{"compound": "TiC", "space_group": "Fm-3m", "system": "dissolved Rh, rich limits set by the pure elements or spontaneous vacancies, ignoring other compounds", "method": "PBEsol on r2SCAN geometries", "remark": "the same calculation in r2SCAN missed its lab check", "equilibrium activation energy Q for diffusion via C vacancies in the Ti-rich limit, measured from its lowest-energy site [eV]": 3.93, "Q (V_C mechanism, equilibrium, C-rich, from the most stable site) [eV]": 5.94}